Calculated properties

With r2SCAN, we obtain for interfacial Zr in the Cu(111)/N-TaN(0001) coincidence interface (N-terminated TaN, WC structure type) (areal solute density 1/0.66 nm⁻², commensurate 4:3 surface cells, θ = 30°, ε(TaN) = -0.6%, -0.6%) (remark: not checked against measurements; an idealized interface, with no sites tried inside the TaN; the two sides sheared, so it depends on the coverage; the fracture surfaces are metastable) an E_seg,FS (solute, bulk Cu substitutional site to TaN fracture surface, negative if bound) of -4.60 eV.

With HSE06, we obtain for a ruthenium interstitial in monoclinic HfO2 (space group P21/c) (net magnetization 2 μB (q = +2), 1 μB (q = +1)) (remark: the spin is unsure; the host also self-traps holes; such barriers missed their lab check, and real ones can be far lower) a ΔE_b for hole capture, q = +1 (classical, from potential energy curves along the configuration coordinate) of 0.99 eV and a Marcus hole-capture barrier, q = +1 of 0.98 eV.